Crystal & Symmetry & Case & Method & EA [eV] \\
\hline
(10-14) beta-AgBiSe2 surface & - & terminated by AgBiSe2 over AgBiSe2, from the bulk band edges & HSE & 3.99 \\
(010) BaUO4 surface & Pbcm, No. 57 & terminated by Ba over 2 O, from the bulk band edges & HSE & 0.91 \\
(10-11) Ba5Sb3 surface & P63/mcm, No. 193 & terminated by half a layer of Ba over Sb, Ba, BaSb, Ba, Sb, 2 Ba and Sb, from the bulk band edges & HSE & 2.44 \\
(001) LaMnN2 surface & Pmmn, No. 59 & terminated by N over La, from the bulk band edges & HSE & 2.10 \\
(112) BaTe2 surface & I4/mcm, No. 140 & terminated by half a layer of Ba2Te2 over Te, from the bulk band edges & r2SCAN+rVV10 & 3.04 \\
LiZn(SO4)F & Pnma & (101) surface, ending in O (out of S2O2) over SF (out of SOF) and O, from the bulk band edges & r²SCAN & 3.45 \\
(11-20) HgCd4Te5 surface & R3m, No. 160 & terminated by HgCd4Te5 over HgCd4Te5, from the bulk band edges & r2SCAN+rVV10 & 4.73 \\
(001) La15GdO24 surface & C2, No. 5 & terminated by La3GdO6 over LaO2, from the bulk band edges & HSE & 0.17 \\
(001) K2NaTlO3 surface & P21/c, No. 14 & terminated by O over 2 K, from the bulk band edges & r²SCAN & 3.06 \\
NaNiF3 & Pnma & (100) surface, ending in 2 F over Na, from the bulk band edges & HSE & 2.24 \\
ZnNiP4O12 & C2/c & (001) surface, ending in O over O and O, from the bulk band edges & r2SCAN+U & 4.46 \\
(001) CuIn2AsTe2 surface & I-4m2, No. 119 & terminated by half a layer of Cu over Te, from the bulk band edges & HSE & 4.43 \\